MgPo in F-43m, no. 216 by r2SCAN (remark: without LO-TO splitting) => highest phonon wavenumber at q = 0 (without LO–TO splitting) 220 cm^-1
MgCd3Te4 in R3m, no. 160 by r2SCAN+D3(BJ) (remark: without LO-TO splitting) => highest phonon wavenumber at q = 0 (without LO–TO splitting) 267 cm^-1
MgYIr2In2 in P-3m1, no. 164 by HSE12s (remark: without LO-TO splitting) => highest phonon wavenumber at q = 0 (without LO–TO splitting) 257 cm^-1
Sn3Se4Te2 in P3m1, no. 156 by rVV10 (remark: without LO-TO splitting) => highest phonon wavenumber at q = 0 (without LO–TO splitting) 208 cm^-1
HfAg5 in P4/mmm, +1% biaxial strain in the (001) plane by r2SCAN (remark: without LO-TO splitting) => highest phonon wavenumber at q = 0 (without LO–TO splitting) 163 cm^-1
BeCd3Te4 in I-42m, no. 121 by PBEsol (remark: without LO-TO splitting) => highest phonon wavenumber at q = 0 (without LO–TO splitting) 428 cm^-1
Au8Al in I4/mmm, no. 139 by EAM (force field) (remark: without LO-TO splitting) => highest phonon wavenumber at q = 0 (without LO–TO splitting) 208 cm^-1
RaCu2Cl6 in Immm, on the lattice of RaAg2Cl6 by r2SCAN (remark: without LO-TO splitting) => highest phonon wavenumber at q = 0 (without LO–TO splitting) 342 cm^-1
Ru2CuAl6 in P-3m1, no. 164 by PET-OMAD-S (machine-learned potential) (remark: without LO-TO splitting) => highest phonon wavenumber at q = 0 (without LO–TO splitting) 317 cm^-1
Rh4Sn3Pb5 in P-43m, no. 215, +2.4% uniaxial strain along [110] by SevenNet-l3i5 (machine-learned potential) (remark: without LO-TO splitting) => highest phonon wavenumber at q = 0 (without LO–TO splitting) 125 cm^-1
Au2HgSnSeTe3 in Cm, no. 8 by r2SCAN (remark: doubtful: this method may have relaxed the cell to another structure than the given one; without LO-TO splitting) => highest phonon wavenumber at q = 0 (without LO–TO splitting) 207 cm^-1
Ga4AlSbAs4 in R3m, no. 160 by MACE-MPA-0 (machine-learned potential) (remark: without LO-TO splitting) => highest phonon wavenumber at q = 0 (without LO–TO splitting) 325 cm^-1